Relaxed structures from a DFT study of these cases:
- TiBr4 adsorbed on a full inhibitor layer of aniline (bound by aniline → C6H6N* + ½ H2; 4.5 per nm²) on bare TiN(100)
- the reaction [C6H6N]* + TiBr4 → Br* + [C6H6N]TiBr3 at a full inhibitor layer of aniline (bound by aniline → C6H6N* + ½ H2; 4.5 per nm²) on bare TiN(100)
- TiBr4 adsorbed on a full inhibitor layer of aniline (bound by aniline → C6H6N* + ½ H2; 4.5 per nm²), less one molecule per cell, on bare TiN(100)
- the reaction TiBr4 → TiBr3* + Br* at a full inhibitor layer of aniline (bound by aniline → C6H6N* + ½ H2; 4.5 per nm²), less one molecule per cell, on bare TiN(100)
- the reaction [C6H5N]H* + TiBr4 → [C6H5N]TiBr3* + HBr at a full inhibitor layer of aniline (bound by aniline → C6H6N* + ½ H2; 4.5 per nm²), less one molecule per cell, on bare TiN(100)

They can include metastable forms and reference structures, such as a clean host or a free molecule. Learned potentials proposed many of the starting structures, and made any amorphous part.

A slab (Br4C42H42N87Ti81), relaxed in r2SCAN+rVV10 with the first 80 atoms held:
256
Lattice="13.3585 0 0 0 13.3585 0 0 0 30" pbc="T T F"
N 0 0 6
N 6.679 0 6
Ti 4.676 0.668 6
Ti 11.355 0.668 6
N 2.672 1.336 6
N 9.351 1.336 6
Ti 0.668 2.004 6
Ti 7.347 2.004 6
N 5.343 2.672 6
N 12.023 2.672 6
Ti 3.34 3.34 6
Ti 10.019 3.34 6
N 1.336 4.008 6
N 8.015 4.008 6
Ti 6.011 4.676 6
Ti 12.691 4.676 6
N 4.008 5.343 6
N 10.687 5.343 6
Ti 2.004 6.011 6
Ti 8.683 6.011 6
N 0 6.679 6
N 6.679 6.679 6
Ti 4.676 7.347 6
Ti 11.355 7.347 6
N 2.672 8.015 6
N 9.351 8.015 6
Ti 0.668 8.683 6
Ti 7.347 8.683 6
N 5.343 9.351 6
N 12.023 9.351 6
Ti 3.34 10.019 6
Ti 10.019 10.019 6
N 1.336 10.687 6
N 8.015 10.687 6
Ti 6.011 11.355 6
Ti 12.691 11.355 6
N 4.008 12.023 6
N 10.687 12.023 6
Ti 2.004 12.691 6
Ti 8.683 12.691 6
Ti 0 0 8.112
Ti 6.679 0 8.112
N 4.676 0.668 8.112
N 11.355 0.668 8.112
Ti 2.672 1.336 8.112
Ti 9.351 1.336 8.112
N 0.668 2.004 8.112
N 7.347 2.004 8.112
Ti 5.343 2.672 8.112
Ti 12.023 2.672 8.112
N 3.34 3.34 8.112
N 10.019 3.34 8.112
Ti 1.336 4.008 8.112
Ti 8.015 4.008 8.112
N 6.011 4.676 8.112
N 12.691 4.676 8.112
Ti 4.008 5.343 8.112
Ti 10.687 5.343 8.112
N 2.004 6.011 8.112
N 8.683 6.011 8.112
Ti 0 6.679 8.112
Ti 6.679 6.679 8.112
N 4.676 7.347 8.112
N 11.355 7.347 8.112
Ti 2.672 8.015 8.112
Ti 9.351 8.015 8.112
N 0.668 8.683 8.112
N 7.347 8.683 8.112
Ti 5.343 9.351 8.112
Ti 12.023 9.351 8.112
N 3.34 10.019 8.112
N 10.019 10.019 8.112
Ti 1.336 10.687 8.112
Ti 8.015 10.687 8.112
N 6.011 11.355 8.112
N 12.691 11.355 8.112
Ti 4.008 12.023 8.112
Ti 10.687 12.023 8.112
N 2.004 12.691 8.112
N 8.683 12.691 8.112
Ti 11.378 0.638 10.223
Ti 4.704 0.65 10.223
N 2.681 1.329 10.24
N 9.359 1.331 10.24
Ti 0.68 2.024 10.216
Ti 7.353 2.002 10.24
N 5.341 2.675 10.24
N 12.018 2.678 10.242
Ti 3.316 3.351 10.217
Ti 9.989 3.353 10.226
N 1.341 4.009 10.246
Ti 6.062 4.682 10.229
Ti 12.732 4.693 10.221
N 4.008 5.342 10.245
Ti 1.955 6.003 10.215
Ti 8.643 5.995 10.22
Ti 4.697 7.331 10.212
Ti 11.383 7.343 10.233
N 2.67 8.01 10.235
N 9.358 8.011 10.241
Ti 0.65 8.69 10.244
Ti 7.347 8.672 10.233
N 5.339 9.356 10.239
N 12.015 9.356 10.247
Ti 3.313 10.033 10.212
Ti 12.719 11.348 10.239
Ti 6.044 11.367 10.243
N 4.008 12.023 10.242
Ti 1.969 12.681 10.223
Ti 8.646 12.682 10.231
N 0.004 0.006 10.26
N 6.679 0.004 10.26
N 8.019 3.997 10.26
N 10.688 5.346 10.25
N 6.676 6.682 10.255
N 13.354 6.689 10.261
Ti 10.019 10.046 10.26
N 1.336 10.681 10.256
N 8.018 10.674 10.269
N 10.687 12.024 10.25
Ti 2.666 1.346 12.237
Ti 9.351 1.343 12.227
Ti 5.359 2.66 12.223
Ti 12.045 2.664 12.225
Ti 3.998 5.343 12.231
Ti 10.677 5.337 12.239
Ti 2.661 8.019 12.217
Ti 9.343 8.01 12.219
Ti 5.343 9.341 12.22
Ti 4.004 12.029 12.236
N 4.657 0.667 12.333
N 11.361 0.698 12.286
N 0.686 2.026 12.281
N 3.368 3.334 12.317
N 6 4.672 12.334
N 12.687 4.675 12.334
N 2.017 6.019 12.315
N 8.69 6.013 12.328
N 4.631 7.348 12.303
N 11.327 7.333 12.335
N 0.679 8.68 12.34
N 7.343 8.671 12.348
Ti 12.018 9.362 12.308
N 3.362 10.005 12.32
N 12.693 11.375 12.329
Ti 10.683 12.047 12.305
N 2.019 12.697 12.321
N 8.667 12.686 12.29
Ti 0.006 0.003 12.411
N 7.355 2.006 12.354
N 10.036 3.328 12.361
N 10.016 10.009 12.366
Ti 8.034 10.657 12.404
N 6.006 11.347 12.372
Ti 1.381 3.998 12.54
Ti 13.332 6.649 12.533
Ti 6.637 6.665 12.481
Ti 1.382 10.688 12.536
Ti 6.66 13.329 12.537
Ti 8.047 4.001 12.584
H 3.188 1.936 14.392
N 6.637 0.124 14.523
N 1.489 4.021 14.477
N 8.041 4.187 14.536
N 13.316 6.701 14.503
N 6.426 6.83 14.458
H 2.83 8.375 14.46
N 1.522 10.739 14.482
H 5.143 4.45 14.633
H 5.086 11.285 14.595
H 11.779 4.498 14.654
H 7.656 5.122 14.696
H 6.843 7.714 14.73
H 9.192 8.156 14.657
N 8.138 10.572 14.744
H 7.203 0.919 14.818
H 1.037 4.874 14.809
H 0.571 7.463 14.791
H 1.114 11.624 14.8
Br 0.057 0.338 14.902
H 9.28 1.879 14.894
Br 10.313 12.843 14.866
Br 11.982 9.474 14.981
H 7.611 11.414 14.989
C 2.701 2.103 15.353
C 2.433 8.689 15.425
C 1.862 3.216 15.525
C 5.116 5.057 15.533
C 5.73 6.324 15.536
C 5.198 11.795 15.547
C 11.862 5.062 15.579
C 12.642 6.232 15.61
C 8.831 8.449 15.638
C 1.792 9.937 15.55
C 6.001 12.953 15.623
C 8.296 3.58 15.74
Ti 10.011 10.643 15.676
C 8.944 2.339 15.816
C 8.055 9.627 15.779
H 3.608 0.38 16.224
C 2.995 1.251 16.403
H 3.118 6.901 16.373
C 2.663 7.872 16.521
H 9.657 6.699 16.581
H 4.042 10.341 16.602
H 4.209 3.515 16.7
H 10.788 3.606 16.709
C 4.615 4.516 16.711
C 11.32 4.543 16.748
C 5.705 7.048 16.742
C 9.07 7.6 16.725
H 6.096 8.055 16.743
C 4.616 11.253 16.686
C 1.397 3.48 16.828
C 6.164 0.184 16.896
H 7.451 5.162 16.94
C 12.775 6.889 16.852
H 13.35 7.803 16.899
C 1.417 10.333 16.855
H 6.756 1.087 16.982
C 9.23 1.746 17.038
C 7.942 4.198 16.959
H 0.775 4.351 16.996
H 0.918 11.289 16.978
H 9.754 0.799 17.073
C 7.608 9.959 17.079
H 7.104 10.904 17.236
C 2.494 1.502 17.673
C 2.306 8.293 17.797
C 1.705 2.633 17.877
C 4.669 5.219 17.909
C 5.208 6.501 17.91
C 1.683 9.532 17.95
Br 10.665 11.104 17.937
C 4.788 11.848 17.93
C 11.485 5.189 17.967
C 12.207 6.378 18.004
C 8.569 7.926 17.973
C 5.569 12.998 18.021
C 7.842 9.105 18.145
C 8.862 2.362 18.228
C 8.213 3.593 18.172
H 2.72 0.827 18.489
H 2.485 7.65 18.649
H 4.287 4.77 18.818
H 5.231 7.09 18.821
H 8.763 7.272 18.814
H 4.323 11.417 18.808
H 1.316 2.855 18.865
H 11.059 4.763 18.867
H 12.341 6.913 18.938
H 1.384 9.871 18.935
H 5.714 0.129 18.978
H 7.916 4.096 19.086
H 7.488 9.388 19.129
H 9.084 1.891 19.178

A slab (Br4C42H42N87Ti81), relaxed in r2SCAN+rVV10 with the first 80 atoms held:
256
Lattice="13.3585 0 0 0 13.3585 0 0 0 30" pbc="T T F"
N 0 0 6
N 6.679 0 6
Ti 4.676 0.668 6
Ti 11.355 0.668 6
N 2.672 1.336 6
N 9.351 1.336 6
Ti 0.668 2.004 6
Ti 7.347 2.004 6
N 5.343 2.672 6
N 12.023 2.672 6
Ti 3.34 3.34 6
Ti 10.019 3.34 6
N 1.336 4.008 6
N 8.015 4.008 6
Ti 6.011 4.676 6
Ti 12.691 4.676 6
N 4.008 5.343 6
N 10.687 5.343 6
Ti 2.004 6.011 6
Ti 8.683 6.011 6
N 0 6.679 6
N 6.679 6.679 6
Ti 4.676 7.347 6
Ti 11.355 7.347 6
N 2.672 8.015 6
N 9.351 8.015 6
Ti 0.668 8.683 6
Ti 7.347 8.683 6
N 5.343 9.351 6
N 12.023 9.351 6
Ti 3.34 10.019 6
Ti 10.019 10.019 6
N 1.336 10.687 6
N 8.015 10.687 6
Ti 6.011 11.355 6
Ti 12.691 11.355 6
N 4.008 12.023 6
N 10.687 12.023 6
Ti 2.004 12.691 6
Ti 8.683 12.691 6
Ti 0 0 8.112
Ti 6.679 0 8.112
N 4.676 0.668 8.112
N 11.355 0.668 8.112
Ti 2.672 1.336 8.112
Ti 9.351 1.336 8.112
N 0.668 2.004 8.112
N 7.347 2.004 8.112
Ti 5.343 2.672 8.112
Ti 12.023 2.672 8.112
N 3.34 3.34 8.112
N 10.019 3.34 8.112
Ti 1.336 4.008 8.112
Ti 8.015 4.008 8.112
N 6.011 4.676 8.112
N 12.691 4.676 8.112
Ti 4.008 5.343 8.112
Ti 10.687 5.343 8.112
N 2.004 6.011 8.112
N 8.683 6.011 8.112
Ti 0 6.679 8.112
Ti 6.679 6.679 8.112
N 4.676 7.347 8.112
N 11.355 7.347 8.112
Ti 2.672 8.015 8.112
Ti 9.351 8.015 8.112
N 0.668 8.683 8.112
N 7.347 8.683 8.112
Ti 5.343 9.351 8.112
Ti 12.023 9.351 8.112
N 3.34 10.019 8.112
N 10.019 10.019 8.112
Ti 1.336 10.687 8.112
Ti 8.015 10.687 8.112
N 6.011 11.355 8.112
N 12.691 11.355 8.112
Ti 4.008 12.023 8.112
Ti 10.687 12.023 8.112
N 2.004 12.691 8.112
N 8.683 12.691 8.112
Ti 11.377 0.639 10.222
Ti 4.702 0.651 10.223
N 2.681 1.329 10.24
N 9.358 1.33 10.24
Ti 0.68 2.025 10.215
Ti 7.352 2.002 10.239
N 5.341 2.675 10.24
N 12.018 2.678 10.242
Ti 3.316 3.351 10.217
Ti 9.989 3.353 10.226
N 1.341 4.009 10.245
Ti 6.061 4.682 10.229
Ti 12.732 4.693 10.221
N 4.007 5.342 10.245
Ti 1.955 6.003 10.215
Ti 8.643 5.995 10.22
Ti 4.697 7.331 10.212
Ti 11.382 7.343 10.232
N 2.67 8.01 10.236
N 9.357 8.011 10.242
Ti 0.649 8.69 10.244
Ti 7.346 8.673 10.233
N 5.338 9.356 10.239
N 12.015 9.356 10.248
Ti 3.313 10.033 10.213
Ti 12.719 11.348 10.238
Ti 6.043 11.367 10.243
N 4.007 12.023 10.243
Ti 1.969 12.681 10.223
Ti 8.645 12.681 10.23
N 0.003 0.007 10.26
N 6.678 0.004 10.26
N 8.019 3.997 10.26
N 10.687 5.346 10.25
N 6.675 6.681 10.255
N 13.354 6.689 10.261
Ti 10.019 10.046 10.26
N 1.336 10.682 10.255
N 8.017 10.674 10.269
N 10.687 12.025 10.25
Ti 2.666 1.347 12.237
Ti 9.35 1.342 12.226
Ti 5.359 2.66 12.224
Ti 12.045 2.665 12.225
Ti 3.997 5.343 12.231
Ti 10.677 5.338 12.239
Ti 2.66 8.02 12.217
Ti 9.342 8.011 12.22
Ti 5.343 9.34 12.221
Ti 4.005 12.029 12.237
N 4.657 0.668 12.334
N 11.361 0.699 12.283
N 0.685 2.026 12.28
N 7.356 2.006 12.349
N 3.367 3.335 12.319
N 6 4.672 12.335
N 12.685 4.675 12.334
N 2.017 6.02 12.315
N 8.69 6.013 12.328
N 4.631 7.348 12.303
N 11.327 7.334 12.335
N 0.679 8.681 12.339
N 7.342 8.671 12.349
Ti 12.018 9.361 12.309
N 3.361 10.006 12.321
N 12.692 11.375 12.328
Ti 10.682 12.046 12.305
N 2.018 12.698 12.32
N 8.667 12.685 12.289
Ti 0.005 0.004 12.409
N 10.035 3.329 12.361
N 10.015 10.01 12.366
Ti 8.031 10.658 12.405
N 6.005 11.347 12.372
Ti 1.378 3.998 12.54
Ti 6.636 6.664 12.482
Ti 13.331 6.65 12.531
Ti 1.38 10.689 12.535
Ti 6.66 13.331 12.534
Ti 8.046 3.999 12.583
H 3.187 1.951 14.404
N 6.649 0.135 14.518
N 1.474 4.021 14.475
N 8.032 4.172 14.535
N 13.322 6.705 14.501
N 6.425 6.825 14.457
H 2.844 8.394 14.468
N 1.511 10.741 14.48
H 5.108 4.46 14.632
H 5.066 11.318 14.602
H 11.734 4.534 14.671
H 7.627 5.097 14.701
H 6.856 7.703 14.732
H 9.176 8.151 14.691
N 8.129 10.578 14.743
H 7.229 0.921 14.809
H 1.016 4.873 14.802
H 0.591 7.457 14.785
H 1.095 11.623 14.795
Br 0.055 0.341 14.901
H 9.357 1.91 14.881
Br 10.316 12.836 14.857
Br 11.974 9.466 14.977
H 7.609 11.428 14.978
C 2.692 2.113 15.36
C 2.442 8.705 15.432
C 1.842 3.219 15.526
C 5.096 5.066 15.534
C 5.728 6.324 15.537
C 11.837 5.102 15.592
C 12.644 6.253 15.614
C 1.786 9.945 15.552
C 5.185 11.834 15.551
C 6.005 12.979 15.621
C 8.3 3.563 15.735
C 8.81 8.46 15.665
Ti 10.004 10.639 15.671
C 8.991 2.344 15.804
C 8.039 9.644 15.788
H 3.609 0.401 16.241
C 2.986 1.265 16.414
H 3.149 6.931 16.389
C 2.684 7.897 16.532
H 9.634 6.729 16.639
H 4.007 10.404 16.615
H 4.169 3.536 16.701
H 10.734 3.68 16.737
C 4.591 4.53 16.712
C 5.719 7.045 16.745
H 6.122 8.046 16.746
C 4.595 11.307 16.693
C 1.363 3.478 16.824
C 11.289 4.603 16.767
C 9.048 7.632 16.768
C 6.178 0.215 16.89
H 7.401 5.108 16.944
C 12.8 6.913 16.851
H 0.037 7.813 16.889
C 1.402 10.341 16.854
H 6.786 1.109 16.97
C 9.291 1.751 17.023
C 7.92 4.158 16.957
H 0.731 4.344 16.986
H 0.889 11.29 16.973
H 9.854 0.826 17.054
C 7.579 9.992 17.081
H 7.073 10.938 17.22
C 2.471 1.512 17.68
C 2.322 8.319 17.806
C 1.67 2.635 17.876
C 4.659 5.23 17.912
C 5.219 6.502 17.914
Br 10.67 11.107 17.927
C 4.776 11.907 17.934
C 11.477 5.25 17.982
C 12.228 6.422 18.01
C 8.543 7.977 18.01
C 1.681 9.549 17.953
C 5.575 13.046 18.018
C 8.894 2.343 18.216
C 8.204 3.552 18.167
C 7.811 9.155 18.16
H 2.697 0.839 18.498
H 2.511 7.683 18.661
H 4.274 4.784 18.821
H 5.255 7.089 18.826
H 4.304 11.489 18.814
H 1.269 2.853 18.86
H 11.045 4.839 18.886
H 12.381 6.958 18.94
H 8.736 7.337 18.862
H 1.375 9.888 18.937
H 5.726 0.181 18.972
H 7.886 4.037 19.084
H 7.449 9.453 19.137
H 9.127 1.872 19.163

A slab (Br4C42H42N87Ti81, net moment 1 μB), relaxed in r2SCAN+rVV10 with the first 80 atoms held:
256
Lattice="13.3585 0 0 0 13.3585 0 0 0 30" pbc="T T F"
N 0 0 6
N 6.679 0 6
Ti 4.676 0.668 6
Ti 11.355 0.668 6
N 2.672 1.336 6
N 9.351 1.336 6
Ti 0.668 2.004 6
Ti 7.347 2.004 6
N 5.343 2.672 6
N 12.023 2.672 6
Ti 3.34 3.34 6
Ti 10.019 3.34 6
N 1.336 4.008 6
N 8.015 4.008 6
Ti 6.011 4.676 6
Ti 12.691 4.676 6
N 4.008 5.343 6
N 10.687 5.343 6
Ti 2.004 6.011 6
Ti 8.683 6.011 6
N 0 6.679 6
N 6.679 6.679 6
Ti 4.676 7.347 6
Ti 11.355 7.347 6
N 2.672 8.015 6
N 9.351 8.015 6
Ti 0.668 8.683 6
Ti 7.347 8.683 6
N 5.343 9.351 6
N 12.023 9.351 6
Ti 3.34 10.019 6
Ti 10.019 10.019 6
N 1.336 10.687 6
N 8.015 10.687 6
Ti 6.011 11.355 6
Ti 12.691 11.355 6
N 4.008 12.023 6
N 10.687 12.023 6
Ti 2.004 12.691 6
Ti 8.683 12.691 6
Ti 0 0 8.112
Ti 6.679 0 8.112
N 4.676 0.668 8.112
N 11.355 0.668 8.112
Ti 2.672 1.336 8.112
Ti 9.351 1.336 8.112
N 0.668 2.004 8.112
N 7.347 2.004 8.112
Ti 5.343 2.672 8.112
Ti 12.023 2.672 8.112
N 3.34 3.34 8.112
N 10.019 3.34 8.112
Ti 1.336 4.008 8.112
Ti 8.015 4.008 8.112
N 6.011 4.676 8.112
N 12.691 4.676 8.112
Ti 4.008 5.343 8.112
Ti 10.687 5.343 8.112
N 2.004 6.011 8.112
N 8.683 6.011 8.112
Ti 0 6.679 8.112
Ti 6.679 6.679 8.112
N 4.676 7.347 8.112
N 11.355 7.347 8.112
Ti 2.672 8.015 8.112
Ti 9.351 8.015 8.112
N 0.668 8.683 8.112
N 7.347 8.683 8.112
Ti 5.343 9.351 8.112
Ti 12.023 9.351 8.112
N 3.34 10.019 8.112
N 10.019 10.019 8.112
Ti 1.336 10.687 8.112
Ti 8.015 10.687 8.112
N 6.011 11.355 8.112
N 12.691 11.355 8.112
Ti 4.008 12.023 8.112
Ti 10.687 12.023 8.112
N 2.004 12.691 8.112
N 8.683 12.691 8.112
Ti 11.378 0.638 10.219
Ti 4.704 0.65 10.223
N 2.681 1.329 10.24
N 9.359 1.33 10.24
Ti 0.68 2.024 10.216
Ti 7.353 2.002 10.24
N 5.341 2.676 10.239
N 12.018 2.678 10.243
Ti 3.316 3.351 10.217
Ti 9.988 3.353 10.227
N 1.341 4.009 10.245
Ti 6.063 4.682 10.229
Ti 12.732 4.694 10.221
N 4.008 5.342 10.245
Ti 1.955 6.003 10.214
Ti 8.643 5.995 10.221
Ti 4.698 7.331 10.213
Ti 11.382 7.344 10.232
N 2.67 8.01 10.236
N 9.358 8.011 10.243
Ti 0.648 8.69 10.245
Ti 7.347 8.673 10.233
N 5.339 9.356 10.239
Ti 3.312 10.033 10.212
Ti 12.719 11.348 10.238
Ti 6.045 11.367 10.242
N 4.008 12.023 10.242
Ti 1.969 12.68 10.222
Ti 8.645 12.681 10.231
N 0.003 0.006 10.26
N 6.679 0.004 10.259
N 8.019 3.997 10.259
N 10.688 5.346 10.251
N 6.676 6.682 10.255
N 13.354 6.689 10.26
N 12.015 9.357 10.251
Ti 10.019 10.046 10.257
N 1.336 10.681 10.255
N 8.018 10.674 10.27
N 10.687 12.024 10.251
Ti 2.666 1.347 12.236
Ti 9.351 1.341 12.228
Ti 5.359 2.66 12.223
Ti 12.046 2.665 12.224
Ti 3.998 5.343 12.231
Ti 10.677 5.337 12.24
Ti 2.66 8.019 12.218
Ti 9.343 8.01 12.222
Ti 5.343 9.34 12.22
Ti 4.005 12.029 12.236
N 4.657 0.667 12.332
N 11.362 0.698 12.279
N 0.686 2.027 12.28
N 3.369 3.334 12.317
N 6 4.672 12.333
N 12.687 4.675 12.333
N 2.017 6.019 12.314
N 8.69 6.013 12.329
N 4.631 7.348 12.303
N 11.327 7.333 12.332
N 0.68 8.68 12.341
N 7.341 8.671 12.347
Ti 12.016 9.365 12.323
N 3.363 10.005 12.319
N 12.695 11.377 12.327
Ti 10.684 12.049 12.311
N 2.019 12.697 12.319
N 8.664 12.686 12.285
Ti 0.006 0.004 12.417
N 7.356 2.006 12.353
N 10.036 3.328 12.361
N 10.015 10.013 12.364
Ti 8.032 10.657 12.421
N 6.006 11.347 12.372
Ti 1.381 3.998 12.541
Ti 13.331 6.649 12.538
Ti 6.636 6.664 12.487
Ti 1.384 10.689 12.54
Ti 6.659 13.331 12.541
Ti 8.048 4 12.589
H 3.183 1.931 14.397
N 6.629 0.132 14.519
N 1.491 4.022 14.476
N 8.042 4.181 14.537
N 13.313 6.687 14.502
N 6.42 6.813 14.458
H 2.852 8.381 14.456
N 1.528 10.736 14.481
H 5.141 4.429 14.631
H 9.196 8.168 14.644
H 5.066 11.3 14.595
H 11.778 4.481 14.651
H 7.659 5.115 14.698
H 6.847 7.691 14.739
N 8.109 10.566 14.732
H 7.207 0.918 14.816
H 1.042 4.878 14.805
H 0.558 7.457 14.791
H 1.113 11.617 14.802
Br 10.313 12.839 14.846
Br 0.066 0.334 14.896
H 9.276 1.866 14.891
Br 11.989 9.461 14.979
H 7.583 11.405 14.987
C 2.693 2.101 15.356
C 2.441 8.685 15.419
C 1.859 3.217 15.525
C 5.115 5.035 15.531
C 5.726 6.303 15.536
C 1.793 9.928 15.547
C 5.175 11.816 15.545
C 11.863 5.043 15.577
C 12.64 6.214 15.609
C 8.819 8.45 15.624
C 5.985 12.968 15.619
C 8.297 3.571 15.741
Ti 9.995 10.632 15.719
C 8.941 2.328 15.813
C 8.03 9.617 15.762
H 3.587 0.372 16.231
C 2.979 1.247 16.407
H 3.127 6.895 16.363
C 2.667 7.863 16.512
H 9.667 6.712 16.566
H 4.014 10.369 16.603
H 4.213 3.489 16.697
H 10.789 3.585 16.706
C 4.616 4.491 16.709
C 11.321 4.523 16.745
C 5.7 7.025 16.742
C 9.067 7.604 16.711
H 6.09 8.033 16.745
C 4.591 11.279 16.684
C 1.392 3.485 16.827
C 1.405 10.316 16.85
C 6.149 0.203 16.89
H 7.46 5.155 16.944
C 12.775 6.871 16.85
H 13.343 7.788 16.897
H 6.746 1.103 16.974
C 9.226 1.73 17.033
C 7.946 4.188 16.96
H 0.774 4.36 16.993
H 0.893 11.265 16.974
H 9.746 0.78 17.065
C 7.571 9.94 17.062
H 7.052 10.877 17.218
C 2.474 1.502 17.676
C 2.3 8.276 17.787
C 1.691 2.636 17.877
C 4.668 5.194 17.907
C 5.206 6.476 17.91
C 1.669 9.511 17.942
C 4.765 11.876 17.927
C 11.488 5.168 17.964
C 12.208 6.358 18.003
C 8.564 7.924 17.959
Br 10.671 11.103 17.993
C 5.551 13.023 18.016
C 7.823 9.095 18.13
C 8.86 2.346 18.225
C 8.216 3.579 18.172
H 2.692 0.824 18.492
H 2.477 7.63 18.637
H 4.288 4.743 18.816
H 5.229 7.064 18.821
H 8.771 7.276 18.801
H 4.3 11.447 18.806
H 1.299 2.86 18.863
H 11.062 4.74 18.864
H 12.341 6.893 18.937
H 1.358 9.842 18.927
H 5.698 0.155 18.972
H 7.923 4.082 19.087
H 7.469 9.377 19.114
H 9.081 1.871 19.172
